Relaxed structures from a DFT study of La in place of Hf at the 180° domain wall on (010) in polar orthorhombic (Pca21) HfO2

They can include metastable forms and reference structures, such as a clean host or a free molecule. Learned potentials proposed many of the starting structures, and made any amorphous part.

The defect with the wall at one place (Hf55LaO112, charge -1), relaxed in r2SCAN+rVV10:
168
Lattice="5.013 5.2835 0 -5.013 5.2835 0 0.0002 0.0002 35.412" pbc="T T T"
O -1.212 1.378 0.227
O -3.718 6.541 0.226
O 1.295 6.541 0.227
O -1.212 6.662 0.226
Hf 0.078 2.82 1.165
Hf -2.429 5.099 1.165
Hf 2.584 5.099 1.165
Hf 0.077 8.104 1.165
O -3.075 3.317 2.134
O 1.938 3.317 2.134
O -0.569 4.602 2.134
O -0.569 9.886 2.134
O -0.559 1.959 2.895
O -3.066 5.961 2.895
O 1.947 5.961 2.895
O -0.56 7.242 2.895
Hf 0.1 0.173 3.867
Hf 0.1 5.456 3.867
Hf -2.407 7.747 3.867
Hf 2.606 7.747 3.867
O -1.155 3.867 4.834
O -3.662 4.053 4.833
O 1.351 4.053 4.835
O -1.155 9.15 4.834
O -1.162 6.506 5.233
O 3.851 6.507 5.233
O -3.669 6.697 5.233
O 1.344 6.696 5.233
Hf 0.094 2.812 6.22
Hf -2.413 5.108 6.22
Hf 2.6 5.108 6.22
Hf 0.094 8.095 6.22
O -3.098 3.334 7.194
O 1.915 3.334 7.196
O -0.593 4.585 7.197
O -0.591 9.87 7.194
O -0.599 1.941 7.912
O -3.108 5.98 7.911
O 1.907 5.981 7.911
O -0.601 7.223 7.911
Hf 0.086 0.167 8.919
Hf 0.087 5.451 8.92
Hf -2.421 7.75 8.919
Hf 2.592 7.753 8.919
O -1.161 3.86 9.883
O -3.666 4.06 9.875
O 1.346 4.061 9.88
O -1.162 9.142 9.874
O 1.329 1.414 10.274
O -1.179 6.499 10.267
O 3.834 6.506 10.267
O 1.329 6.7 10.269
Hf 0.084 2.81 11.275
Hf -2.426 5.107 11.279
Hf 2.596 5.109 11.276
Hf 0.084 8.098 11.274
O -3.104 3.326 12.233
O 1.909 3.33 12.23
O -0.604 4.58 12.247
O -0.58 9.887 12.214
O -0.628 7.206 12.938
O -0.608 1.939 12.959
O -3.123 5.963 12.971
O 1.885 5.982 12.957
Hf 0.055 0.154 13.992
Hf 0.065 5.466 13.966
Hf -2.458 7.742 13.968
Hf 2.583 7.756 13.977
O -1.201 9.147 14.799
O -1.185 3.886 14.94
O -3.685 4.032 14.94
O 1.314 4.045 14.912
O -1.187 6.545 15.326
O 3.801 6.53 15.301
O 1.315 6.701 15.323
O 1.31 1.392 15.358
Hf 0.083 2.842 16.337
Hf -2.396 5.114 16.335
Hf 2.531 5.111 16.308
Hf 0.059 8.11 16.31
O 4.338 4.588 17.032
O -0.518 4.686 17.25
O 1.9 3.351 17.337
O -3.184 3.442 17.398
O -0.691 2.107 17.995
O -2.829 6.055 18.039
O 1.967 5.987 18.074
O -0.482 7.355 18.133
La -4.916 5.353 18.987
Hf 0.099 5.464 19.06
Hf -2.389 7.76 19.099
Hf 2.587 7.761 19.104
O -1.122 3.915 20.027
O 1.355 4.061 20.058
O -3.571 3.921 20.214
O -1.214 9.04 20.245
O -1.123 6.481 20.464
O 1.337 6.63 20.474
O -3.58 6.742 20.541
O -1.219 1.362 20.597
Hf 0.105 2.819 21.434
Hf -2.373 5.107 21.464
Hf 2.614 5.105 21.467
Hf 0.137 8.049 21.488
O -0.551 4.602 22.443
O -3.051 3.324 22.517
O 1.928 3.355 22.486
O -0.531 9.894 22.454
O -0.518 1.978 23.245
O -3.04 5.955 23.227
O 1.951 5.964 23.222
O -0.562 7.235 23.23
Hf 0.109 0.18 24.156
Hf 0.101 5.456 24.168
Hf -2.42 7.744 24.162
Hf 2.623 7.737 24.181
O 1.322 3.908 25.148
O -1.18 4.016 25.139
O -1.183 9.294 25.13
O -3.686 3.904 25.151
O -1.146 1.243 25.591
O -1.151 6.534 25.582
O -3.655 6.669 25.584
O 1.353 6.659 25.579
Hf 0.061 2.818 26.499
Hf -2.449 5.102 26.496
Hf 2.57 5.096 26.495
Hf 0.058 8.101 26.492
O -1.803 3.318 27.488
O -4.312 4.6 27.493
O 0.705 4.598 27.494
O -1.803 8.601 27.488
O 0.682 1.962 28.256
O -1.827 5.956 28.256
O 3.186 5.955 28.256
O 0.681 7.246 28.252
Hf 0.023 0.174 29.199
Hf 0.024 5.458 29.198
Hf -2.483 7.745 29.199
Hf 2.529 7.744 29.197
O 1.286 3.873 30.186
O -1.221 4.045 30.184
O 3.792 4.045 30.185
O 1.285 9.157 30.185
O -1.234 1.406 30.597
O -3.739 6.514 30.596
O 1.273 6.514 30.595
O -1.233 6.689 30.597
Hf 0.021 2.815 31.546
Hf -2.485 5.104 31.546
Hf 2.528 5.105 31.546
Hf 0.021 8.098 31.547
O -1.829 3.319 32.526
O -4.335 4.601 32.526
O 0.677 4.601 32.526
O -1.829 8.603 32.526
O 0.681 1.964 33.291
O -1.826 5.956 33.29
O 3.187 5.956 33.291
O 0.681 7.247 33.291
Hf 0.037 0.179 34.249
Hf 0.037 5.463 34.249
Hf -2.47 7.741 34.249
Hf 2.544 7.741 34.249
O -1.181 3.9 35.196
O -3.688 4.019 35.196
O 1.325 4.019 35.196
O -1.181 9.184 35.196
